DFT results

* LiMnNaO3 in #12: r2SCAN+U shifted to the HSE06 gap refractive index n for 589 nm light polarised normal to (001) 2.13, refractive index along the b axis at 589 nm 2.28, refractive index along the a axis at 589 nm 2.36
* Au4PbP10 in R3m: r2SCAN shifted to the HSE06 gap index of refraction at 589 nm for light polarized perpendicular to the c-axis 4.73, refractive index at 589 nm for light polarized along c 4.88